Simulation summary

MACE-MPA-0+D3(BJ) (machine-learned potential) run on SrMg₂As₂ [#164] finished: formation energy = -1.0 eV/atom
PBE+U run on Co₂Ni₂Nb₂O₉ [#165] finished: formation energy = -2.1 eV/atom
DFT-PBEsol run on fluorite-type PtGa₂ [#225] finished: formation energy = -0.6 eV/atom
r2SCAN+D3(BJ) run on B1 carborundum (remark: doubtful: it includes the strain energy of another functional's geometry) finished: formation energy = 0.4 eV/atom; vs measured: SiC (β, cubic, F-43m): formation enthalpy -65.3 kJ/mol (298 K)